First-principles data

B1 CsH was studied in BEEF-vdW, where its elastic constant C33 equals 19.9 GPa, its elastic constant C44 equals 5.5 GPa and its elastic constant C66 equals 5.5 GPa.

Within vdW-DF-cx, CsCl-type CsBr (Pm-3m) is found to have an elastic constant C33 of 31.2 GPa, an elastic constant C44 of 9.9 GPa and an elastic constant C66 of 9.9 GPa. Experimentally, it has a C44 of 7.49 GPa (cubic, single crystal, 298 K).

Bi4Si3O12 (I-43d) was studied in revPBE+D3, where its elastic constant C33 equals 146 GPa, its elastic constant C44 equals 50.0 GPa and its elastic constant C66 equals 50.0 GPa.

goslarite (ZnSO$_{4}$·7H$_{2}$O) was studied in BEEF-vdW, where its elastic constant C33 equals 29.4 GPa, its elastic constant C44 equals 10.0 GPa and its elastic constant C66 equals 16.2 GPa.